Computed values

monoclinic Ge2Na4S6Sn (C2, No. 5) by Boltzmann equation in r²SCAN => share of the lattice thermal conductivity that is tunnelling between modes at 300 K by the Boltzmann equation in r2SCAN 33.11 %, ratio of the best direction's lattice thermal conductivity to the worst's at 300 K by the Boltzmann equation in r2SCAN 1.66, lattice thermal conductivity in r2SCAN at 300 K in the worst direction 0.619 W/(m K), mean width of the phonons, as a share of their frequency, at 300 K by the Boltzmann equation in r2SCAN 6.15 %, mean lattice thermal conductivity at 300 K by the Boltzmann equation in r2SCAN 0.77 W/(m K)
monoclinic C7Y4 (P21/c, No. 14) by Boltzmann equation in r²SCAN => share of the lattice thermal conductivity that is tunnelling between modes at 300 K by the Boltzmann equation in r2SCAN 6.53 %, mean width of the phonons, as a share of their frequency, at 300 K by the Boltzmann equation in r2SCAN 1.49 %